Au5Zn3 (P4/mmm) by GGA-PBEsol -> volume 15.8 A^3/atom
AgCu2GaSe4 (I-42m) by r²SCAN -> volume 22.4 A^3/atom